DFT results

With DFT-r2SCAN, we obtain for SrZn₂O₃ in Immm, no. 71 a formation energy of -2.06 eV per atom.